First-principles data

* atomic Cl adsorbed on Si-terminated MnP-type RhSi(011) (axes b < a < c) precovered with 10.1 F per nm², 1.58 nm² cell: rev-vdW-DF2 (remark: the surface itself rearranges; an adsorbed state may be short-lived; the layer has a lower arrangement that the search missed; may include a further rebuilding of the surface) adsorbate net charge from Bader charge analysis -0.55 e, adsorbate-induced work function change -0.08 eV, largest harmonic frequency of the adsorbed species 225 cm⁻¹
* CH3NHC adsorbed on CoSi2(110) exposing both Co and Si atoms: rev-vdW-DF2 adsorbate net charge from Bader charge analysis -0.59 e, ΔΦ_ads at an area of 1.21 nm² per adsorbate -0.90 eV, largest harmonic frequency of the adsorbed species 3381 cm⁻¹
* CH3 on Ru(0001) in the presence of preadsorbed Cp (1.9 × 10¹⁴ cm⁻²), surface cell area 1.59 nm²: rev-vdW-DF2 adsorbate net charge from Bader charge analysis -0.34 e, adsorbate-induced work function change -0.13 eV, largest harmonic frequency of the adsorbed species 2808 cm⁻¹
* Si3H8 adsorbed on Si-terminated tetragonal WSi2(112) precovered with 8.0 Cl per nm², 1.24 nm² cell: rev-vdW-DF2 (remark: the surface itself rearranges; the layer rearranges into a lower form than its reference; the layer has a lower arrangement that the search missed; may include a further rebuilding of the surface) adsorbate net charge from Bader charge analysis 0.02 e, adsorbate-induced work function change 0.04 eV, largest harmonic frequency of the adsorbed species 2161 cm⁻¹
* NH2 on clean GaP(110), coverage 0.80 × 10¹⁴ cm⁻², molecular state: r2SCAN+rVV10 Q_Bader(adsorbate), net -0.50 e, adsorbate-induced shift of the vacuum level -0.17 eV, magnitude of the net Hirshfeld spin moment on the adsorbate 0.07 μ_B
* SiH2CH3 adsorbed on the silicon-terminated (112) face of tetragonal MoSi2 already carrying 16.9 silicon adatoms per square nanometer, surface cell area 1.24 nm²: rev-vdW-DF2 (remark: the surface itself rearranges; the layer rearranges into a lower form than its reference) adsorbate net charge from Bader charge analysis 0.13 e, adsorbate-induced work function change -0.15 eV, largest harmonic frequency of the adsorbed species 3016 cm⁻¹
* BH2 adsorbed on Rh(111) precovered with 11.9 F per nm², 1.01 nm² cell: rev-vdW-DF2 adsorbate net charge from Bader charge analysis 0.36 e, adsorbate-induced work function change -0.26 eV, largest harmonic frequency of the adsorbed species 2581 cm⁻¹